Computed values

The point defect Vac_Cu^{0} in CuPd9Pt2 (space group P4/mmm) (48-atom supercell, elemental reference states) was studied in PET-MAD-S 1.6 (machine-learned potential), where its formation energy E_f equals 1.71 eV. Within PBEsol, ordered RhAsTe0.5Se0.5 (space group P2_1) is found to have a bulk elastic modulus of 143 GPa.